r2SCAN run on Mg2PtGa3 (space group P63/mmc) finished: average QTAIM atomic volume of Mg = 6.4 Å3, average QTAIM atomic volume of Pt = 29.1 Å3, average QTAIM atomic volume of Ga = 19.3 Å3
r2SCAN run on Ca3Co4Sn4 (space group I-43m) finished: ω_p = 1.72 eV, root mean square (RMS) electron velocity on the Fermi surface = 1.67 ×10⁵ m/s, resistivity–mean free path product (ρλ) = 31.3 ×10⁻¹⁶ Ω m²